* (11$\bar{2}$0)-oriented K$_4$BeP$_2$ surface (R$\bar{3}$m), 5.5 Å slab: r2SCAN+D3(BJ)-ATM surface energy σ 0.3 J/m2
* Ta$_4$Al$_5$ (I4/mmm), neutral aluminum vacancy (next to 8 Al and 4 Ta), supercell size: 27 atoms: r2SCAN+SOC DOS within ~0.4 eV of E$_F$ 0.379 states/eV per atom
* Y$_6$In$_5$Ga (C2/m), neutral yttrium vacancy (next to 2 Ga, 6 In and 6 Y), supercell size: 36 atoms: r2SCAN meta-GGA mean outward displacement of first-shell atoms from the defect site -0.070 Å, maximum host-atom displacement Δr$_{max}$ 0.253 Å
* C14 Laves phase Mg$_2$Cu$_3$Si: MACE-MPA-0 (machine-learned potential) formation energy from the elements -0.2 eV per atom
* (1 1 0)-oriented TiTaIr$_2$ surface (P4/mmm), 10.2 Å slab: PET-OMat-S (machine-learned potential) surface energy σ 2.4 J/m2
* (1 1 0)-oriented ScTiCo$_2$ surface (Fm$\bar{3}$m), 6.4 Å slab: DFT (PBEsol) net magnetic moment μ 0.0 μ_B/atom
* UAs (Fm-3m), neutral As vacancy, 32-atom cell: DFT (PBEsol) DOS within ~0.4 eV of E$_F$ 2.929 states/eV per atom, spin polarisation in the vicinity of the Fermi level 69.74 %, total spin moment per cell 37.35 μB, maximum local spin moment 2.051 μB
* Ti$_2$Ir$_2$NiCuAl$_2$ (P$\bar{4}$m2), neutral iridium antisite on the titanium site, relative to the pure elements, supercell of 32 atoms: DFT (PBEsol) formation energy 1.7 eV
* GaPO$_2$S$_2$ (P1): HSE06 hybrid DFT computed widest gap in the density of states around E$_F$ 4.315 eV, computed E$_{LUMO}$ − E$_{HOMO}$ 4.315 eV
* MgSc$_5$CuNi$_5$ (Cm): HSEsol (remark: doubtful: it includes the strain energy of another functional's geometry) energy of mixing ΔE$_{mix}$ (reference states: MgSc$_5$Cu$_6$ and MgSc$_5$Ni$_6$, both in space group Immm) 1.976 meV per atom
* hexagonal niobium diboride, yttrium substituting for niobium, dopant: Y, 4.17%: HSE06 hybrid DFT DOS within ~0.4 eV of E$_F$ 0.265 states/eV per atom
* Ta8W (I4/mmm), neutral N interstitial, 27-atom cell, W-rich: PET-MAD-S 1.6 (machine-learned potential) formation energy -2.9 eV
* AgZn2InS4 (I-42m), Sb substituting for Zn, 1 in 10: DD-r2SCANH computed E$_{LUMO}$ − E$_{HOMO}$ 1.288 eV, total spin moment per cell 1 μB, maximum local spin moment 0.333 μB
* (11$\bar{2}$0)-oriented KNCO surface (R3m), 10.4 Å slab: HLE17 CBM depth below vacuum 1.5 eV
* Hf$_3$TiV$_2$Si$_4$Ge$_2$ (Pmm2): TM (remark: doubtful: the cell isn't fully relaxed) DOS within ~0.4 eV of E$_F$ 0.681 states/eV per atom, energy of mixing ΔE$_{mix}$ (reference states: Ti$_2$VSi$_2$Ge and Hf$_2$VSi$_2$Ge, both in space group Cmmm) 8.820 meV per atom
* NaMgSb (P4/nmm), calcium substituting for magnesium, 1 in every 16 substituted: HSE12 computed widest gap in the density of states around E$_F$ 1.801 eV, computed E$_{LUMO}$ − E$_{HOMO}$ 1.801 eV
* hafnium trisulphide (P2$_1$/m), nickel substituting for hafnium, 1 in every 8 substituted: PBEsol+DMFT largest lasting magnetic moment of any d shell in the paramagnetic regime 0.067 μB, largest instantaneous d-shell magnetic moment 0.987 μB
* Mo3Cr4 (I4/mmm), (110) surface, 4.2 Å film: HISS computed electronic band gap 0.0 eV
* (0 1 0)-oriented CaAgGe$_2$ surface (Pnma), 10.8 Å slab: DFT (PBEsol) work function Φ 3.8 eV
* hexagonal hafnium diboride: r2SCAN meta-GGA DOS within ~0.2 eV of E$_F$ 0.099 states/eV per atom
* (10$\bar{1}$0)-oriented ZrNiAuAl surface (P$\bar{3}$m1), 14.7 Å slab: DFT-LDA computed electronic band gap 0.0 eV
* MoNi9Ga2 (P4/mmm): DFT (PBEsol) DOS within ~0.4 eV of E$_F$ 0.725 states/eV per atom
* M'-YTaO4 (P2/c), Mo substituting for Ta, 1 in 4: DFT (PBEsol) (remark: doubtful: differences from other cells or methods may come from unequal k-meshes, smearings or other settings) maximum local spin moment 0.508 μB
* Fe$_3$CoPt$_2$Ni$_2$ (Pmmm): r2SCAN meta-GGA unit cell dimension a 3.676 Å, unit-cell edge length b 3.709 Å, length of lattice vector c 7.329 Å
* Mg$_2$Rh$_3$In (Cmmm), neutral magnesium antisite on the rhodium site (next to 4 In and 4 Mg), supercell size: 54 atoms: OFR2 DOS within ~0.4 eV of E$_F$ 0.426 states/eV per atom
* Cs2PbBr4 (C2/m), (100) surface, 12.5 Å film: HISS+SOC computed electronic band gap 3.6 eV
* corundum-type indium sesquioxide (R$\bar{3}$c), gold substituting for indium, dopant: Au, 25%: HSE06 hybrid DFT unit cell dimension a 5.508 Å, length of lattice vector c 14.59 Å, average bond length at the dopant site (6 nearest neighbors) 2.209 Å, change in average atomic volume 0.757 %
* TaAu$_2$Cu, slab model of the (110) surface, about 8 Å thick, with lithium in place of the outermost gold: HISS+SOC work function Φ 3.4 eV
* SrIrIn$_2$ (Cmcm): DFT (PBEsol) computed electronic band gap 0.0 eV
* LiFePb$_2$O$_6$, slab model of the (010) surface, thickness ≈ 8 Å, indices referred to the ordered cell: HSE06 hybrid DFT (remark: not the ground state; doubtful) computed electronic band gap 0.4 eV
* ZnMn3O7 (R-3): DD-PBE0 (remark: not the ground state) computed widest gap in the density of states around E$_F$ 2.982 eV, computed E$_{LUMO}$ − E$_{HOMO}$ 2.982 eV, maximum local spin moment 2.652 μB
* Cu2HgO4 (I41/amd), neutral H interstitial, 28-atom cell, from the pure elements: r2SCAN+D4 formation energy -0.9 eV